C14 TaCo2 (P63/mmc), -1% biaxial strain in the (0001) plane
functional: EAM (force field)
elastic strain energy: 2.451 meV atom⁻¹
mean in-plane stress σ_∥ (positive = tensile): -3.113 GPa

ferroelectric LiNbO3 (R3c), +2.25% shear strain between [0001] and [11-20]
functional: DFT-PBEsol
elastic strain energy: 0.994 meV atom⁻¹
shear stress: 1.353 GPa

NiGe2 (Cmce), +2% biaxial strain in the (010) plane
functional: DFT-r2SCAN
remark: doubtful
elastic strain energy: 8.251 meV atom⁻¹

LaY2O4 (Cmcm), +1.5% biaxial strain parallel to (001)
functional: DFT-PBEsol
elastic strain energy: 5.519 meV atom⁻¹
mean in-plane stress σ_∥ (positive = tensile): 4.042 GPa

Ba2CuO3 (Immm), -2.4% biaxial strain parallel to (001)
functional: PET-OMAD-S (machine-learned potential)
elastic strain energy: 9.881 meV atom⁻¹
mean in-plane stress σ_∥ (positive = tensile): -4.141 GPa

SrZnBiF (P4/nmm), +0.5% biaxial strain in the (001) plane
functional: Hartree-Fock
elastic strain energy: 0.460 meV atom⁻¹
mean in-plane stress σ_∥ (positive = tensile): 0.565 GPa

EuAg2Si2 (I4/mmm), +0.8% biaxial strain parallel to (110)
functional: PET-OMat-S (machine-learned potential)
elastic strain energy: 1.153 meV atom⁻¹
mean in-plane stress σ_∥ (positive = tensile): 1.142 GPa

orthorhombic BeSiN2, -0.5% biaxial strain parallel to (010)
functional: PET-MAD-S 1.6 (machine-learned potential)
elastic strain energy: 0.796 meV atom⁻¹
mean in-plane stress σ_∥ (positive = tensile): -2.958 GPa